DFT results

amorphous InGaZnO<sub>4</sub> with a surface OH density of 6.9 nm⁻², C atom (bonded to 2 H, C and In; one of 3 alike) of intact adsorbed InEt3, coverage 0.86 per nm²
functional: HSE06 ΔSCF on r²SCAN+rVV10 geometries
remark: not checked against measurements; one small patch, and a learned potential made the glass; the surface is metastable, as it has a lower form
core-level C 1s binding-energy shift (relative to C bonded to 2 H, C and In in gaseous InEt3): -1.12 eV

α-cristobalite SiO<sub>2</sub>(101) with 4.9 Q3 silanols (single Si-OH) per nm², reaction O-Ru(EtCp)* + H2O + H2O → O-Ru(OH)* + EtCpH + H2O (co-reactant's ligand exchange; following O-H* + Ru(EtCp)(dmpd) → O-Ru(EtCp)* + Hdmpd; the grafted Ru is bonded to one O and one OH of the surface; dmpd = 2,4-dimethylpentadienyl), 1.63 nm² cell
functional: HSE06-D3(BJ)//r²SCAN+rVV10
remark: r2SCAN+rVV10 missed its lab check on barriers; a lower path may exist; a spin crossing wasn't calculated
activation barrier from the adsorbed state: 1.59 eV
E<sub>TS</sub> relative to separated reactants: 0.01 eV

reaction Ru(cymene)(chd)* → Ru(cyclo[C(CH(CH2)(CH3))CHCHC(CH3)CHCH])(chd)* + H* on Ru(10-15), chd: 1,3-cyclohexadiene, cymene: p-cymene
functional: RPBE//rev-vdW-DF2
E<sub>TS</sub> − E<sub>IS</sub>, with the adsorbed reactant as initial state: 1.01 eV
transition-state energy relative to the gas-phase reactant: -1.04 eV

Si(100)-(2×1)-H with singly H-terminated dimer atoms, reaction Si-H* + MoO2Cl2 → Si-MoO2Cl* + HCl (ligand exchange on a hydrogen-ended surface), 1.18 nm² cell
functional: r²SCAN+rVV10
remark: not checked against measurements
binding energy before reaction (negative if bound): -0.44 eV
energy change on going from the separated reactants to the separated products: 0.67 eV
reaction energy excluding product desorption (separated reactants to adsorbed products): 0.43 eV
energy required to desorb the gaseous product: 0.25 eV

free-standing (101) slab of polar orthorhombic (Pca21) HfO<sub>2</sub> with 8 cation layers, polar axis c, with 4 H2O taken up on each face per 36 Å² cell
functional: LDA on r²SCAN+rVV10 geometries
remark: not checked against measurements; includes the effect of the field from its faces' net charge; it may have no barrier to the lower form; only metastable
surface excess energy per unit area relative to the parent crystal and gaseous H<sub>2</sub>O at 0 K, averaged over both sides: -0.798 J/m²
energy with respect to the bulk monoclinic (P21/c) phase and isolated H<sub>2</sub>O at 0 K: -178.1 meV per cation